DFT results

Calculations on the point defect Ca_Ba in BaCuRuAs2 in I-4m2, no. 119 (1-in-5 replacement) with rSCAN yield an average DOS within approximately ±0.4 eV of the Fermi level of 0.713 states/eV per atom.